Calculated properties

Ag₄CuIn(110) surface (No. 123), thickness t = 4.2 Å
functional: GGA-PBEsol
surface formation energy: 1.04 J m-2

Mg₂Sc₃Hf (No. 123)
functional: GGA-PBEsol
mean density of states in a window of roughly ±0.4 eV centred on EF: 1.118 states/eV per atom
shear modulus (VRH average): 35.38 GPa
Hill-averaged Young's modulus: 88.19 GPa
C11: 112.7 GPa
C12: 18.56 GPa
C13: 45.99 GPa

MnP-type WP (No. 62)
functional: OFR2
mean density of states in a window of roughly ±0.4 eV centred on EF: 0.462 states/eV per atom

CaCo₂SiGe (No. 107), indium at the germanium position (In_{Ge}), In doping level: 11.1%
functional: r2SCAN+rVV10
mean density of states in a window of roughly ±0.4 eV centred on EF: 0.445 states/eV per atom